formula, space group, case, theory, remark, result
gaseous AsMe3, -, name: trimethylarsine, ωB97X-D3(BJ), -, q_Hirshfeld(As) 0.16 e; q_Hirshfeld per Me ligand -0.05 e
bond scission of adsorbed SiBr2N(CH3)2 that gives N(CH3)2* and SiBr2* on Si-terminated MoSi2(112) with the tetragonal crystal structure, -, -, harmonic transition-state theory on r2SCAN+rVV10//rev-vdW-DF2, the same calculation in rev-vdW-DF2 missed its lab check on barriers, "log₁₀ of the forward rate constant kf (s⁻¹) at 200 °C 9.7; log₁₀ of the forward rate constant kf (s⁻¹) at 300 °C 10.3; log₁₀ of the forward rate constant kf (s⁻¹) at 400 °C 10.8; log10 of the reverse rate coefficient in s⁻¹ per surface site at 300 °C, for unit coverages of the reacting species 9.8"
isolated Ca⁰–Rh⁰ atom pair, -, "state: lowest found, energy reference: free atoms", scalar-relativistic MP2, "not checked against measurements; less sure, as one determinant describes the pair poorly", interaction energy ΔE_int at 1.8 Å -1.602 eV; interaction energy ΔE_int at 2 Å -1.502 eV
ZnO, P63mc, "basal 90° Shockley partial, Burgers vector 1/3⟨1-100⟩, line along ⟨11-20⟩, glide plane (0001), core structure: glide set, unreconstructed, dipole array with cores 15 Å apart", r2SCAN, not checked against measurements, "prelogarithmic factor Kb²/4π 0.120 eV/Å; volume change per unit dislocation length, O/Zn core average 0.4 Å³/Å"
gas-phase dissociation triaz⁺ → (CH3)2CHNNNC(CH3)2 + H⁺, -, "parent molecule: the neutral radical of the 1,3-diisopropyltriazenido ligand", ωB97M-V//ωB97X-D3(BJ), not checked against measurements, energy of dissociation at 0 K 8.33 eV
cleavage of the InCl(PH3)–Cl bond in gas-phase InCl2(PH3), -, -, CCSD(T)//ωB97X-D3(BJ), not checked against measurements, bond cleavage energy at 0 K 2.03 eV
"Si3N4 (amorphous, surface NH2: 4.3 nm⁻², surface NH: 4.3 nm⁻²)", -, "etch step (*N)2SiF2 + HF(g) + H2O(g) → (*N)SiF3 + *NH + H2O(g) (HF breaking the Si-N back bond, with H2O as the proton's relay; once the site has reacted with 1 HF), at the Si atom initially bonded to two F (1.59, 1.61 Å) and two N (1.73, 1.75 Å), 1.73 Å bond cleaved, 1.16 nm² surface cell", rev-vdW-DF2//r2SCAN+rVV10, "not checked against measurements; its edge-sharing tetrahedra may be unusually reactive; one patch of a glass that a learned potential made; one site of one small amorphous model; the surface is metastable, as it has a lower form", energy of the separated products relative to the separated reactants -0.05 eV; relative energy of the adsorbed product state (separated reactants = 0) -0.58 eV
4H-silicon carbide, -, "Nb incorporated on the C sublattice, polytype 4H, site C(k), defect charge +2, unpaired electrons: 1, Nb off-site after relaxation, defect density 1e20 cm^-3, scattering by free carriers excluded", PBEsol (partly with r2SCAN force constants) + T-matrix and Boltzmann transport, "the same calculation in r2SCAN missed its lab check on dopants that give free carriers; the defect's scattering is probably a little low; leaves out scattering by the defect's spin or reorientation; from a small supercell, whose images affect the defect strongly", κ_lat perpendicular to c at 300 K 126 W m-1 K-1; lattice contribution to the thermal conductivity in the c direction at 300 K 120 W m-1 K-1
C₃-back-bonded Si dangling bond near the polar-face interfaces of nitrided SiO2 with 4H-SiC, -, "0.7 Å into the 4H-SiC from interface 1, the Si face, (0001), of 4H-SiC against nitrided SiO2, total charge +1, reaction: Si-H → bare Si + H in a nearby bond", HISS, one path at one site in one model; the same calculation in HSE06 missed its lab check, energy of the transition state relative to the neutral passivated site alone and a hole at the valence edge of 4H-SiC 2.24 eV; energy of the final state relative to the neutral passivated site alone and a hole at the valence edge of 4H-SiC 2.18 eV
isolated Zr⁰–Ru⁰ atom pair, -, "lowest state found, E_int/Vnn, with Vnn the nuclear repulsion energy", scalar-relativistic r2SCAN, not checked against measurements, Coulomb screening function at an internuclear distance of 0.3 Å 0.124; Coulomb screening function at an internuclear distance of 0.35 Å 0.0986; Coulomb screening function at an internuclear distance of 0.4 Å 0.0800; Coulomb screening function at an internuclear distance of 0.45 Å 0.0631; Coulomb screening function at an internuclear distance of 0.5 Å 0.0505; Coulomb screening function at an internuclear distance of 0.6 Å 0.0341
ligand-exchange equilibrium [AsO2(OH)2]⁻ + C2H4O2 ⇌ [AsO2(C2H3O2)(OH)]⁻ + H2O in water, -, "ligand, in any protonation state: acetate", PBE0-D3(BJ)/SMD//B3LYP-D4 with 12 explicit outer waters, "not checked against measurements, and ωB97M-V/SMD's mean absolute error on binding constants is 1.8 log units; a species may have a lower form", log_10 K (25 °C) -5.2
bare Mo(110) slab, -, "full inhibitor layer of butyl(dimethylamino)dimethylsilane (bound by SiMe2(nBu)(NMe2) → SiC8H20N* + ½ H2), 1.54 nm² periodic slab, molecular surface concentration 2.0 nm⁻²", r2SCAN+rVV10, this method missed its lab check on layers' densities and losses, "reaction energy per molecule, averaged over the layer -1.50 eV; re-adsorption reaction energy of the least strongly bound molecule -0.97 eV"